{"formula": "Al4 Nb2 Zr1", "sg": "I4/mmm, #139", "xc": "r2SCAN", "interband ε2 (0.5 eV)": 70, "interband ε2 (0.75 eV)": 60, "interband ε2 (1 eV)": 41, "interband ε2 (1.25 eV)": 33, "interband ε2 (1.5 eV)": 29, "interband ε2 (2 eV)": 18}
{"formula": "Ir1 Pd1 Pt1", "sg": "C2/m, #12", "xc": "r2SCAN", "interband ε2 (0.5 eV)": 204, "interband ε2 (0.75 eV)": 129, "interband ε2 (1 eV)": 99, "interband ε2 (1.25 eV)": 68, "interband ε2 (1.5 eV)": 48, "interband ε2 (2 eV)": 28}
{"formula": "Mo7 V1", "sg": "R-3m, #166", "xc": "r2SCAN", "interband ε2 (3 eV)": 24, "interband ε2 (5 eV)": 18}
{"formula": "Y2Rh5CuSi2", "sg": "P4/mbm", "xc": "r2SCAN", "interband ε2 (0.5 eV)": 48, "interband ε2 (0.75 eV)": 35, "interband ε2 (1 eV)": 29, "interband ε2 (1.25 eV)": 30, "interband ε2 (1.5 eV)": 33, "interband ε2 (2 eV)": 24}
{"formula": "NbVW2", "sg": "F-43m", "xc": "r2SCAN", "interband ε2 (0.5 eV)": 53, "interband ε2 (0.75 eV)": 29, "interband ε2 (1 eV)": 22, "interband ε2 (1.25 eV)": 25, "interband ε2 (1.5 eV)": 27, "interband ε2 (2 eV)": 24}
{"formula": "Ba1 Ga1 Zn1", "sg": "P-6m2, #187", "xc": "r2SCAN", "interband ε2 (3 eV)": 6.9, "interband ε2 (5 eV)": 5.8}
{"formula": "Fe1 Pd3", "sg": "I4/mmm, #139", "xc": "r2SCAN", "interband ε2 (0.5 eV)": 41, "interband ε2 (0.75 eV)": 46, "interband ε2 (1 eV)": 50, "interband ε2 (1.25 eV)": 44, "interband ε2 (1.5 eV)": 41, "interband ε2 (2 eV)": 30}
{"formula": "Ag1 I3 Tl1", "sg": "P2_1/m, #11", "xc": "r2SCAN+rVV10", "interband ε2 (3 eV)": 0.42, "interband ε2 (5 eV)": 8.7}
{"formula": "Sr2Ag3Sn2", "sg": "C2/m", "xc": "r2SCAN", "interband ε2 (0.5 eV)": 32, "interband ε2 (0.75 eV)": 19, "interband ε2 (1 eV)": 22, "interband ε2 (1.25 eV)": 27, "interband ε2 (1.5 eV)": 25, "interband ε2 (2 eV)": 17}
{"formula": "C2 Ga1 Hf4 Zn1", "sg": "P-6m2, #187", "xc": "r2SCAN", "interband ε2 (3 eV)": 11, "interband ε2 (5 eV)": 6.8}
{"formula": "Sc4Zn2Ga5", "sg": "P2/m", "xc": "r2SCAN", "interband ε2 (0.5 eV)": 94, "interband ε2 (0.75 eV)": 52, "interband ε2 (1 eV)": 29, "interband ε2 (1.25 eV)": 19, "interband ε2 (1.5 eV)": 17, "interband ε2 (2 eV)": 16}
{"formula": "Cu3 Ga5 La2", "sg": "Ibam, #72", "xc": "r2SCAN", "interband ε2 (0.5 eV)": 59, "interband ε2 (0.75 eV)": 38, "interband ε2 (1 eV)": 26, "interband ε2 (1.25 eV)": 19, "interband ε2 (1.5 eV)": 17, "interband ε2 (2 eV)": 18}
{"formula": "Ca1 Ga1 Zn1", "sg": "P6_3/mmc, #194", "xc": "r2SCAN", "interband ε2 (0.5 eV)": 33, "interband ε2 (0.75 eV)": 46, "interband ε2 (1 eV)": 27, "interband ε2 (1.25 eV)": 16, "interband ε2 (1.5 eV)": 22, "interband ε2 (2 eV)": 20}
{"formula": "CaAl7", "sg": "Fm-3m", "xc": "r2SCAN", "interband ε2 (0.5 eV)": 149, "interband ε2 (0.75 eV)": 58, "interband ε2 (1 eV)": 47, "interband ε2 (1.25 eV)": 63, "interband ε2 (1.5 eV)": 53, "interband ε2 (2 eV)": 31}
{"formula": "Ni2 Sn3 Y2", "sg": "Cmcm, #63", "xc": "r2SCAN", "interband ε2 (0.5 eV)": 35, "interband ε2 (0.75 eV)": 30, "interband ε2 (1 eV)": 27, "interband ε2 (1.25 eV)": 24, "interband ε2 (1.5 eV)": 25, "interband ε2 (2 eV)": 18}
{"formula": "Co1 Ni1 Pt1 V1", "sg": "Pmmm, #47", "xc": "r2SCAN", "interband ε2 (3 eV)": 20, "interband ε2 (5 eV)": 6.1}
{"formula": "Cd1 Cu1 Sm1", "sg": "P-62m, #189", "xc": "r2SCAN", "interband ε2 (3 eV)": 8.5, "interband ε2 (5 eV)": 7.1}
{"formula": "Au2 Si2 Yb1", "sg": "I4/mmm, #139", "xc": "r2SCAN", "interband ε2 (3 eV)": 15, "interband ε2 (5 eV)": 6.8}
{"formula": "SrPd4CuSb2", "sg": "R-3m", "xc": "r2SCAN", "interband ε2 (0.5 eV)": 49, "interband ε2 (0.75 eV)": 34, "interband ε2 (1 eV)": 18, "interband ε2 (1.25 eV)": 14, "interband ε2 (1.5 eV)": 12, "interband ε2 (2 eV)": 16}
{"formula": "Ru1 Si1 Ti1", "sg": "Pnma, #62", "xc": "r2SCAN", "interband ε2 (0.5 eV)": 36, "interband ε2 (0.75 eV)": 35, "interband ε2 (1 eV)": 35, "interband ε2 (1.25 eV)": 30, "interband ε2 (1.5 eV)": 30, "interband ε2 (2 eV)": 27}
{"formula": "MgAg4", "sg": "C2/m", "xc": "r2SCAN", "interband ε2 (0.5 eV)": 82, "interband ε2 (0.75 eV)": 21, "interband ε2 (1 eV)": 8.4, "interband ε2 (1.25 eV)": 4.4, "interband ε2 (1.5 eV)": 2.7, "interband ε2 (2 eV)": 1.6}
{"formula": "Au1 Ca1 In1 Y1", "sg": "P4mm, #99", "xc": "r2SCAN", "interband ε2 (0.5 eV)": 58, "interband ε2 (0.75 eV)": 52, "interband ε2 (1 eV)": 32, "interband ε2 (1.25 eV)": 18, "interband ε2 (1.5 eV)": 13, "interband ε2 (2 eV)": 13}
{"formula": "Al2 Ca2 Zn1", "sg": "C2/m, #12", "xc": "r2SCAN", "interband ε2 (0.5 eV)": 53, "interband ε2 (0.75 eV)": 34, "interband ε2 (1 eV)": 27, "interband ε2 (1.25 eV)": 28, "interband ε2 (1.5 eV)": 26, "interband ε2 (2 eV)": 17}
{"formula": "Ca2 Ga3 Si1", "sg": "Cm, #8", "xc": "r2SCAN", "interband ε2 (3 eV)": 18, "interband ε2 (5 eV)": 5.1}